First-principles data

[r2SCAN ΔSCF on r2SCAN+rVV10 geometries] bare Ru(0001), surface Ru atom (bonded to 9 Ru, and to O and C of the adsorbate; level with the adsorbate-free surface's top heavy atom; one of 2 alike) beside intact adsorbed RuCpEt(CO)2, coverage 0.99 per nm² (remark: its lab check passed, but had no case like this; at best metastable, as a reacted form is lower): core-level Ru 3d5/2 binding energy (from the Fermi level, calibrated to one measured line) = 279.88 eV, core-level Ru 3d5/2 binding-energy shift (relative to the substrate's own line) = -0.11 eV, initial-state part of the Ru 3d5/2 shift (relative to the substrate's own line) = -0.08 eV, final-state (screening) part of the Ru 3d5/2 shift (relative to the substrate's own line) = -0.03 eV
[r2SCAN] amorphous In-Ga-Zn oxide (In:Ga:Zn = 3:1:2), Zn atom (neighbours O at 1.92, 1.98, 2.01 and 2.03 Å; nearest metal Ga at 3.00 Å; 2.03 Å from the defect) at an O vacancy (charge +2; the missing O was bonded to 2 In and 1 Zn; nearest metals Zn at 2.0 Å, In at 2.3 Å, In at 2.6 Å, Ga at 3.2 Å and Zn at 3.3 Å) (remark: not checked against measurements; a learned potential made the glass; without the cell's charged background, about 0.2 eV higher per unit of positive charge; with the core hole its sign may differ): initial-state Zn 1s binding-energy shift (relative to its element's mean in the defect-free film) = 0.53 eV, initial-state Zn 1s binding-energy shift (relative to the same atom without the defect) = 0.98 eV
[RPBE ΔSCF on r2SCAN+rVV10 geometries] 0.5 ML O(3-fold hollow)/Mo(110)-(2×1), C atom (bonded to H, O and 2 C) of intact adsorbed iPrOH, coverage 0.89 × 10¹⁴ cm⁻² (remark: not checked against measurements): core-level C 1s binding-energy shift (relative to C bonded to H, O and 2 C in gaseous iPrOH, after adding the adsorbate-free surface's work function) = -0.49 eV
[transition-state theory on optB88-vdW//r2SCAN+rVV10 (no better than guessing on published processes)] bare TiN(100) versus amorphous Si3N4 with 4.3 NH2 and 4.3 NH per nm², initial uptake of (1-ethyl-1,4-cyclohexadiene)(ethylbenzene)ruthenium after the inhibitor aniline (100 Pa; a layer with a one-molecule gap in each cell wherever it stays), precursor at 10 Pa (remark: r2SCAN+rVV10 missed its lab check on sticking probabilities; first steps on ideal surfaces, not a film's selectivity; one patch of a glass that a learned potential made; the limits are for a further step that takes 1 s or no time; the slab has a lower form; this approach missed its lab check on selectivity; uptake on Si3N4 is rough; uptake on TiN(100) is rough): lower limit of log10 of the uptake rate on TiN(100) over that on Si3N4 (150 °C) = -10.4, lower limit of log10 of the uptake rate on TiN(100) over that on Si3N4 (250 °C) = -8.1, lower limit of log10 of the uptake rate on TiN(100) over that on Si3N4 (350 °C) = -6.6, upper limit of log10 of the uptake rate on TiN(100) over that on Si3N4 (150 °C) = -3.8, upper limit of log10 of the uptake rate on TiN(100) over that on Si3N4 (250 °C) = -4.3, upper limit of log10 of the uptake rate on TiN(100) over that on Si3N4 (350 °C) = -4.5
[r2SCAN] Cl substituting for Ru at the Σ5 (210)[001] symmetric tilt grain boundary in CsCl-type RuAl, substituting on the most open Ru site, one solute atom per 1.19 nm² (remark: not checked against measurements): segregation energy from a substitutional site in bulk RuAl (negative if bound) = -1.38 eV
[ωB97M-V//r2SCAN+rVV10] BF3 adsorbed on fluorinated wurtzite ZnO(10-10), with 11.9 F per nm², coverage 0.75 per nm², intact (remark: not checked against measurements; the surface is metastable, as it has a lower form): adsorption energy (negative if bound) = -1.21 eV
[harmonic transition-state theory on rev-vdW-DF2] reaction cyclo[CH2CHCHCHCHCH]* → C6H6* + H* on Si-terminated C54-TiSi2(111) (remark: this method missed its lab check on barriers): log10 of the forward rate constant in s⁻¹ (200 °C) = 9.4, log10 of the forward rate constant in s⁻¹ (300 °C) = 10.2, log10 of the forward rate constant in s⁻¹ (400 °C) = 10.7, log10 of the backward rate constant in s⁻¹ (300 °C, per site at unit coverages) = 3.4
[RPBE//rev-vdW-DF2] loss of one O atom from adsorbed CH2CH(CH2)O to the Ir(111) surface, leaving CH2CHCH2* and O* (remark: not checked against measurements): reaction energy (each species adsorbed separately) = -0.33 eV
[PBE0-D3(BJ) on r2SCAN+rVV10 geometries] amorphous GeS2 network, reaction Ge-S + HF → Ge-F + H-S of one molecule with one Ge-S bond, for cleavage of one 2.25 Å bond selected for a low transition-state energy, where the attacked Ge has 4 S neighbors and the departing S has 2 Ge neighbors, with an Ge–S–Ge angle of 104° (remark: barely checked against measurements; a learned potential made the glass; other bonds change too; probably about 0.2 eV too low, to judge by coupled cluster on molecules; the highest of 2 saddles; includes a lasting rearrangement of the glass; a higher saddle may lie on the way): transition-state energy (relative to the free gas and the empty glass) = 0.09 eV
[PBEsol] B on the Si site at the (114)[1-10] symmetric tilt grain boundary in C11b MoSi2, one impurity atom per 0.81 nm² (remark: not checked against measurements): segregation energy from a substitutional site in bulk MoSi2 (negative if bound) (most stable site) = -1.38 eV
[ωB97M-V/SMD//B3LYP-D4 with 12 explicit outer waters plus a DLPNO-CCSD(T) correction found without them] proton dissociation step [GaCl(H2O)5]^2+ <=> [GaCl(OH)(H2O)4]^+ + H^+ in water (remark: the same calculation in ωB97M-V/SMD missed its lab check; the method's mean absolute error on like measurements is 1.9 log units): pKa at 25 °C = 2.0
[r2SCAN] InGaZnO4 (amorphous, quench rate = 270 K/ps), O atom (bonded to 2 In, 1 Ga and 1 Zn; 2.55 Å from the defect) at an O vacancy holding one H (charge +1; as H on metal; the missing O was bonded to 2 In and 2 Ga; nearest metals Ga at 1.8 Å, In at 2.1 Å, Ga at 2.3 Å, In at 2.5 Å and In at 3.6 Å) (remark: not checked against measurements; a learned potential made the glass; without the cell's charged background, about 0.2 eV higher per unit of positive charge; with the core hole its sign may differ): initial-state O 1s binding-energy shift (relative to its element's mean in the defect-free film) = 0.47 eV, initial-state O 1s binding-energy shift (relative to the same atom without the defect) = 0.40 eV
[r2SCAN] S_Al substitutional defect at the coincidence-site interface of IrAl(110) and Ta-terminated WC-structured TaN(0001), 1 solute per 1.14 nm², 9:16 surface unit cell match, twist angle 5.9°, TaN strain -0.4% and -4.2% (remark: not checked against measurements; an idealized interface, with no sites tried inside the TaN; the host has moments that may be an artifact; the conductor would break within itself first): free-surface segregation energy from a substitutional site in bulk IrAl (negative if bound) (solute on the TaN fracture surface) = -5.24 eV
[LDA] rutile TiO2, (101) film at -2% biaxial strain, space group P21/c, the ideal rutile cell's axes, single domain at 0 K and fixed strain (remark: the same calculation in r2SCAN+rVV10 missed its lab check; functionals disagree over twofold along one direction; undoped rutile TiO2 comes out much too soft): mean static permittivity = 172, static permittivity normal to the film = 243, static permittivity along a = 165, static permittivity along b = 139, static permittivity along c = 211
[PBEsol on rescaled r2SCAN geometries] Ag [Fm-3m], free-standing 0.47 nm thick (111) film, 2 atomic layers: density of states at the Fermi level = 0.290 states/(eV atom)
[ωB97M-V/SMD//B3LYP-D4 with no outer waters] aqueous [Pb(C6H5N3)(H2O)4]²⁺ ion, roughly square pyramidal, singlet, ligand bound by 1 ring N, protonated at ring N; ligand, in any protonation state: benzotriazole: intrinsic atomic orbital charge on Pb = 1.35 e, intrinsic atomic orbital charge on the benzotriazole ligand = 0.21 e, mean intrinsic atomic orbital charge per water ligand = 0.11 e, intrinsic atomic orbital charge on the most positive H = 0.430 e